Simulation summary

Q: What does PET-MAD-S 1.6 (machine-learned potential) give for ordered Cd0.25Zn0.75S [R3m, rhombohedral] (at a pressure of 6 GPa)?
A: The volume is 19.5 Å³ per atom.

Q: What does PET-OMAD-S (machine-learned potential) give for LaAgMo2O8 [I-4]?
A: The volume is 13.9 Å³ per atom.